Simulation summary

According to r2SCAN+rVV10, zinc-blende-type AlN alloyed with Zn and Zr at cation fractions of 16.7% and 16.7%, respectively (0 GPa, Al32Zn8Zr8N48 quasirandom supercell, single configuration) has an average effective coordination number of N of 3.8 and a mean N bond length of 1.939 Å.